Hg2Mo2As3PSe4 (Pm) / r²SCAN / electronic permittivity by r2SCAN 14.26